## amorphous Ta59Ba23Si18 oxide
r2SCAN+rVV10 results
remark: a learned potential made the glass; this method failed its lab check; its conductivities tend to be low
thermal conductivity at 100 K from Allen-Feldman theory: 0.311 W/m-K
thermal conductivity at 150 K from Allen-Feldman theory: 0.403 W/m-K
thermal conductivity at 200 K from Allen-Feldman theory: 0.469 W/m-K
thermal conductivity at 250 K from Allen-Feldman theory: 0.518 W/m-K
thermal conductivity at 400 K from Allen-Feldman theory: 0.603 W/m-K
thermal conductivity at 500 K from Allen-Feldman theory: 0.632 W/m-K

## amorphous Si60B32Zr8 oxide
r2SCAN+rVV10 results
remark: a learned potential made the glass; this method failed its lab check; its conductivities tend to be low
thermal conductivity at 600 K from Allen-Feldman theory: 0.843 W/m-K

## melt-quenched amorphous Hf0.7Ba0.3O1.7
r2SCAN+rVV10 results
remark: a learned potential made the glass; this method failed its lab check; its conductivities tend to be low
thermal conductivity at 600 K from Allen-Feldman theory: 0.707 W/m-K

## melt-quenched amorphous Te0.53Sb0.27As0.2
r2SCAN+rVV10 results
remark: a learned potential made the glass; this method failed its lab check; its conductivities tend to be low
thermal conductivity at 100 K from Allen-Feldman theory: 0.137 W/m-K
thermal conductivity at 150 K from Allen-Feldman theory: 0.142 W/m-K
thermal conductivity at 200 K from Allen-Feldman theory: 0.144 W/m-K
thermal conductivity at 250 K from Allen-Feldman theory: 0.145 W/m-K
thermal conductivity at 400 K from Allen-Feldman theory: 0.146 W/m-K
thermal conductivity at 500 K from Allen-Feldman theory: 0.146 W/m-K